We ran HSE06 on ZnAg2AsSe2S2 (C2, #5) and found that its electronic DOS in a window of about ±0.4 eV centered on the Fermi energy is 0.276 states/eV per atom. We ran WC on Sn substituting for Si in YSi2 (P6/mmm) (1 in 16) and found that its electronic DOS in a window of about ±0.4 eV centered on the Fermi energy is 0.513 states/eV per atom. We ran r²SCAN on the neutral Ti_Cu defect in CuCo4Ti (F-43m, #216) (calculated in a cell of 24 atoms) (remark: doubtful) and found that its electronic DOS in a window of about ±0.4 eV centered on the Fermi energy is 0.883 states/eV per atom, its spin polarization near EF is -44.02 %, its cell spin magnetic moment is 21.15 μ_B and its largest single-site spin moment (m_max) is 1.745 μ_B. We ran LDA on the neutral V_Sn defect in Sn3Cd5Se8 (R-3m, #166) (calculated in a cell of 32 atoms) and found that its electronic DOS in a window of about ±0.4 eV centered on the Fermi energy is 0.223 states/eV per atom. We ran r2SCAN+SOC on SnMoW (I4/mmm, #139) and found that its electronic DOS in a window of about ±0.4 eV centered on the Fermi energy is 0.351 states/eV per atom. When PdIn2 (I4/mcm) is calculated with optB88-vdW, the electronic DOS in a window of about ±0.4 eV centered on the Fermi energy is 0.414 states/eV per atom. We ran GFN1-xTB (tight binding) on Sc substituting for Pt in 1T-PtSe2 (P-3m1) (1 in 9) and found that its electronic DOS in a window of about ±0.4 eV centered on the Fermi energy is 0.422 states/eV per atom. When pentatitanium trisilicide (P63/mcm, #193) is calculated with PBEsol, the electronic DOS in a window of about ±0.4 eV centered on the Fermi energy is 0.699 states/eV per atom. We ran HSE12s on Ta3V3Si2 (R32) and found that its electronic DOS in a window of about ±0.4 eV centered on the Fermi energy is 0.925 states/eV per atom and its highest zone-center phonon frequency of the computed cell is 348.2 cm-1. When the neutral V_Rh defect in SnRh6Sb (Fm-3m, #225) (calculated in a cell of 32 atoms) is calculated with HSE12s, the electronic DOS in a window of about ±0.4 eV centered on the Fermi energy is 0.590 states/eV per atom. When the Fe_Ni defect in Ni2Mo (P6/mmm, #191) (1 out of 24) is calculated with v2-sregTM, the electronic DOS in a window of about ±0.4 eV centered on the Fermi energy is 0.966 states/eV per atom, the spin polarization near EF is -11.22 %, the cell spin magnetic moment is 4.25 μ_B and the largest single-site spin moment (m_max) is 2.628 μ_B. We ran HSE03 on Al3Ta5 (Fmmm, #69) and found that its electronic DOS in a window of about ±0.4 eV centered on the Fermi energy is 0.416 states/eV per atom.